DFT results

## solid Fe(C5H4I)(C5H5) (C5H4I has SMILES Ic1cc[cH-]c1), molecular crystal, space group Pc, 4 formula units per primitive cell
rev-vdW-DF2 results
remark: this method missed its lab check on differences between like compounds
vibrational zero-point energy of the vapour relative to the solid: -1.8 kJ mol⁻¹

## solid In(C8H18PS2)3 (C8H18PS2 has SMILES CC(C)CP(=S)([S-])CC(C)C), molecular crystal, space group R-3, 2 formula units per primitive cell
rev-vdW-DF2 results
remark: this method missed its lab check on differences between like compounds
vibrational zero-point energy of the vapour relative to the solid: -2.3 kJ mol⁻¹

## solid Os(C5H4Br)(C5H5) (C5H4Br has SMILES Brc1ccc[cH-]1), molecular solid, space group: P21/m, formula units per primitive cell: 2, packing: hypothetical, from the Ru analog
rev-vdW-DF2 results
remark: this method missed its lab check on differences between like compounds
vibrational zero-point energy of the vapour relative to the solid: -2.7 kJ mol⁻¹

## solid-to-gas transition of Pt2(CO)2Cl4, crystal of discrete molecules packed in P42/m, 2 f.u. in the primitive cell
rev-vdW-DF2 results
remark: this method missed its lab check on differences between like compounds
vibrational zero-point energy of the vapour relative to the solid: -2.3 kJ mol⁻¹

## solid C3H9B3Cl9N3Si3 (SMILES Cl[Si](Cl)(Cl)CB1NB(C[Si](Cl)(Cl)Cl)NB(C[Si](Cl)(Cl)Cl)N1), crystal of discrete molecules packed in R3c, 2 f.u. in the primitive cell
rev-vdW-DF2 results
remark: this method missed its lab check on differences between like compounds
vibrational zero-point energy of the vapour relative to the solid: -2.4 kJ mol⁻¹

## the sublimation 1/2 Mg2(C9H20NSi)4(s) → MgC18H40N2Si2(g) (C9H20NSi has SMILES C[Si](C)(C)[N-]C1CCCCC1), molecular crystal, space group P-1, 1 formula unit per primitive cell
rev-vdW-DF2 results
remark: this method missed its lab check on differences between like compounds
vibrational zero-point energy of the vapour relative to the solid: -8.7 kJ mol⁻¹

## solid Ni(C9H21Si2)2 (C9H21Si2 has SMILES C[Si](C)(C)C=C[CH-][Si](C)(C)C), molecular crystal, space group P-1
rev-vdW-DF2 results
remark: this method missed its lab check on differences between like compounds
vibrational zero-point energy of the vapour relative to the solid: -2.1 kJ mol⁻¹